MgCd₂SnO₄ in Imm2, orthorhombic, under an applied pressure of 15 GPa; DFT-r2SCAN; calculated VBM–CBM gap: 0.00 eV
Zr₂ScFe₂Cu in I4mm, tetragonal; DFT-PBEsol; average volume per atom: 15.6 A^3/atom
MgNiGaO₄ in Imma, orthorhombic; BEEF-vdW; density of electronic states g(E) within roughly 0.4 eV on either side of the Fermi level: 0.192 states/eV per atom; spin polarisation in the vicinity of the Fermi level: 80.41 %; highest spin moment of any atom: 0.769 μB
KHCl₂ in R-3m, rhombohedral; DFT-r2SCAN; me*: 0.52 mₑ
BaCaScTiO₆ in F-43m, cubic; SevenNet-l3i5 (machine-learned potential); enthalpy of formation: -2.92 eV/atom
In2AsP in P4/nmm; GFN1-xTB (tight binding); average volume per atom: 19.7 A^3/atom
Tl₂RuCl₂Br₄ in C2/m, monoclinic, -0.75% (010) biaxial strain; DFT-r2SCAN; density of electronic states g(E) within roughly 0.2 eV on either side of the Fermi level: 0.172 states/eV per atom; spin polarisation in the vicinity of the Fermi level: -99.72 %; highest spin moment of any atom: 1.506 μB; strain-induced change in total energy: 0.386 meV/atom; mean biaxial stress (tension positive): -0.210 GPa
NbMoN2 in P-6m2; DFT-HSE06; enthalpy of formation: -0.74 eV/atom
Ti₃NbAl₂N₂ in P3m1, trigonal; rSCAN; density of electronic states g(E) within roughly 0.2 eV on either side of the Fermi level: 0.446 states/eV per atom
La2Ni4Sb2CN in C2/m, -1.5% uniaxial strain along [010]; r²SCAN+SOC; density of electronic states g(E) within roughly 0.2 eV on either side of the Fermi level: 0.677 states/eV per atom
InGaO3 in Cmc21, +2% biaxial strain in the (010) plane; LAK; calculated lowest direct band-gap energy E_dir: 2.396 eV [expt.: unstrained InGaO3 (β-Ga2O3 type, C2/m): band gap 3.3 eV (approximate)]
WCrO₆ in P4/nmm, tetragonal, under an applied pressure of 15 GPa; CHGNet 0.3.0 (machine-learned potential); average volume per atom: 12.6 A^3/atom